First-principles data

formula, symmetry, functional, result, measured
Ba1 Li1 P1, P63/mmc, HSE06, calculated E_g (direct) 1.68 eV; calculated E_g^SOC 1.66 eV, -
Ni12 Pd2 Si7, P-6, r²SCAN, ρ × λ (worst axis) 19.9 ×10⁻¹⁶ Ω m², -
I6 In1 K3 O18, P-1, r2SCAN + spin-orbit coupling, spin-splitting energy ΔE (VB) 0.00 meV; valence-band spin-splitting coefficient α 0.00 eV Å; magnitude of the conduction-band spin splitting 0.00 meV; coefficient α of the linear-in-k spin splitting in the conduction band 0.00 eV Å, -
ordered YIn0.5Ga4.5, P4/mmm, r²SCAN, volume per atom 19.6 Å3/atom, -
C16H12FIO2S, P-1, r2SCAN+rVV10 shifted to the HSE06 gap, refractive index at 589 nm in a direction 28° from the a axis 1.75; index of refraction at 49° to the b-axis for a wavelength of 589 nm 1.84; index of refraction at 589 nm for light polarized 32° from the c-axis 2.05, -
Ag3 Sr4 Zn1, Pmm2, r²SCAN, interband contribution to ε_2 at 3 eV 3.8; interband contribution to ε_2 at 5 eV 2.5, -
Mo3NiRh4, I4/mmm, r²SCAN, bulk modulus B_0 281 GPa, -
Mg4NbPd5, P4/mmm, r²SCAN, real permittivity ε′ at 633 nm -11; imaginary part of the dielectric constant at a wavelength of 633 nm 17, -
Ag3 Ir1 Sc4, R-3m, r²SCAN, volume per atom 19.0 Å3/atom, -
Zr6ZnAl, P4/mmm, r²SCAN, ρ × λ (worst axis) 14.8 ×10⁻¹⁶ Ω m², -
TlPm(SO4)2, C2/m, r²SCAN, d_NN(S–O) 1.45 Å; d_NN(Pm–O) 2.30 Å; d_NN(Tl–O) 3.00 Å, -
Au1 Ga1 Zr1, P-6m2, r²SCAN, interband contribution to ε_2 at 3 eV 12; interband contribution to ε_2 at 5 eV 9.9, -
Zr2FeIr9, P4/mmm, r²SCAN, mean Bader charge on zirconium atoms 1.86 e; mean Bader charge on iron atoms 0.93 e; mean Bader charge on iridium atoms -0.52 e, -
BaSrPtGe, R3m, r2SCAN+rVV10, Bader volume averaged over Ba sites 41.3 Å³; Bader volume averaged over Sr sites 40.2 Å³; Bader volume averaged over Pt sites 31.3 Å³; Bader volume averaged over Ge sites 29.7 Å³, -
C1 Nb1 Sn1 Ti1, P-3m1, r²SCAN, electric field gradient V_zz at Ti 2.32 ×10²¹ V/m²; EFG asymmetry (Ti) 0.00; unsigned quadrupole coupling constant (QCC) of Ti 13.8 MHz; highest pure quadrupole resonance frequency of titanium 2.97 MHz; electric field gradient V_zz at Nb 2.26 ×10²¹ V/m²; EFG asymmetry (Nb) 0.00, -
Nb6VZn, I4/mmm, r²SCAN, mean Bader charge on niobium atoms 0.09 e; mean Bader charge on vanadium atoms 0.17 e; mean Bader charge on zinc atoms -0.70 e, -
Al2 Ni1 Zr1, R-3m, r²SCAN, E_f -0.64 eV/atom, -
Ag2 F6 Pu1, Immm, r2SCAN+U, depth of the opposite-spin VBM below the overall VBM 0.07 eV; spin splitting between the conduction band edges 1.01 eV, -
MgTiB4, P6/mmm, r²SCAN, unsigned quadrupole coupling constant (QCC) of Ti 15.8 MHz; highest pure quadrupole resonance frequency of titanium 3.39 MHz; electric field gradient V_zz at B 0.89 ×10²¹ V/m²; EFG asymmetry (B) 0.00; unsigned quadrupole coupling constant (QCC) of B 0.872 MHz; highest pure quadrupole resonance frequency of boron 0.436 MHz, -
B1 lead sulfide, -, GW (G₀W₀@r2SCAN), calculated band gap 0.92 eV, band gap = 0.41 eV (direct)
In5 Ir1 Sc1, P4/mmm, r²SCAN, Bader volume averaged over Sc sites 13.1 Å³; Bader volume averaged over Ir sites 24.4 Å³; Bader volume averaged over In sites 23.2 Å³, -
Au1 Cu1 S1, Cmcm, r²SCAN, d_NN(Cu–S) 2.18 Å; d_NN(Au–S) 2.32 Å, -
C16H17IN2O3, P-1, r2SCAN + spin-orbit coupling, r2SCAN gap with SOC 3.39 eV, -
Bi1 C2 In1 Zr4, P-6m2, r²SCAN, L* value 78; CIE 1976 a* coordinate -6; CIE b* 13; chroma C* 14, -
Ca1 Mg3 Pt1, P21/m, r²SCAN, E_f -0.49 eV/atom, -
Pt6 Ta1 Ti1, P4/mmm, r²SCAN, DOS(E_F) 0.75 per eV per atom, -
Sc2PuI6, C2/m, r2SCAN+rVV10, volume per atom 34.9 Å3/atom, -
B4 Mg1 W1, Immm, r²SCAN, real permittivity ε′ at 633 nm -2.0; imaginary part of the dielectric constant at a wavelength of 633 nm 9.5, -
Cu1 O6 Pd1 Y2, P21/c, r2SCAN+U, energy above the ground-state hull 37 meV/atom; mass per unit volume 6.49 g/cm3, -
Pd2 Sn1 Sr5, I4/mcm, r²SCAN, stiffness coefficient c11 49.0 GPa; stiffness coefficient c12 27.3 GPa; stiffness coefficient c13 22.2 GPa; stiffness coefficient c33 43.4 GPa; stiffness coefficient c44 18.4 GPa; stiffness coefficient c66 15.6 GPa, -
Mg1 Pt1 Te2, Immm, r2SCAN+rVV10, shear modulus 20.4 GPa; Young's modulus (Y) 49.8 GPa; Poisson's ratio (μ) 0.22; mass per unit volume 7.33 g/cm3; hydrostatic bulk modulus 24.7 GPa; A^U 3.5, -
Hf3 Rb4 S14, C2/c, r2SCAN+rVV10 shifted to the HSE06 gap, n(0) 2.25; optical dielectric constant 5.06; refractive index at 589 nm 2.38; long-wavelength refractive-index anisotropy 0.173; Δn at 589 nm 0.229; Abbe number 10, -